reaction H2* → 2 H* on Mo/Si-terminated tetragonal MoSi2(110) | optB88-vdW//rev-vdW-DF2 (remark: the same calculation in rev-vdW-DF2 missed its lab check) | forward activation barrier from the adsorbed reactant 0.32 eV | transition-state energy relative to the gas-phase reactant -0.23 eV
*RuOF → *RuO + *F on Ru(0001) predosed with oxygen to 7.9 atoms nm⁻², in-plane cell area 1.02 nm² | r2SCAN+rVV10//rev-vdW-DF2 (remark: the same calculation in rev-vdW-DF2 missed its lab check on clean surfaces' barriers; the barrier may be too high, as the path starts above the reactants' lowest state) | forward activation barrier from the adsorbed reactant 1.37 eV | transition-state energy relative to the separately adsorbed products 0.28 eV | ΔEa,app (covered − clean), with gas-phase reference states 1.88 eV
dissociation of adsorbed AlH2(N(CH3)2) into adsorbed AlH2 and adsorbed N(CH3)2 on Al-terminated Al3Ti(110) | RPBE//rev-vdW-DF2 | forward activation barrier from the adsorbed reactant 0.84 eV | transition-state energy relative to the gas-phase reactant -0.57 eV
dissociation of adsorbed BF2 into adsorbed BF and F on Mo(111) | RPBE//rev-vdW-DF2 | forward activation barrier from the adsorbed reactant 0.50 eV
SiH3Br_ad → SiH2Br_ad + H_ad on TiSi2(021) (C49 phase, Si termination, axes b > c > a) | r2SCAN+rVV10//rev-vdW-DF2 (remark: the same calculation in rev-vdW-DF2 missed its lab check; the saddle has no imaginary mode on a rigid slab) | forward activation barrier from the adsorbed reactant 0.01 eV | transition-state energy relative to the gas-phase reactant -0.31 eV
reaction Rh(EtCp)* → Rh(cyclo[C(CHCH3)CHCHCHCH])* + H* on Rh(111) | optB88-vdW//rev-vdW-DF2 (remark: the same calculation in rev-vdW-DF2 missed its lab check) | forward activation barrier from the adsorbed reactant 0.92 eV
MoF6(ads) → MoF5(ads) + F(ads) on Si-terminated Mo3Si(110) | r2SCAN+rVV10//rev-vdW-DF2 (remark: the same calculation in rev-vdW-DF2 missed its lab check; the barrier may be too low, as DFT didn't follow the whole path) | forward activation barrier from the adsorbed reactant 0.92 eV | transition-state energy relative to the gas-phase reactant -1.67 eV
reaction Ir(C2H4)(acac)* → Ir(acac)* + C2H4* on Ir(111), acac: acetylacetonate | rev-vdW-DF2 (remark: this method missed its lab check; the barrier may be too low, as DFT didn't follow the whole path) | forward activation barrier from the adsorbed reactant 0.82 eV